Compound & Method & Segregation energy E$_{seg}$ from the bulk [eV] & Change in electron Schottky barrier height [eV] \\
\hline
B for Si in plane 5 (site 2, with 4 Si as neighbours) at a contact of amorphous Ti0.50Si0.50 on Si, sample 5 & r2SCAN (VASP, unrelaxed, cells: 4) & -0.7 & 0.895 \\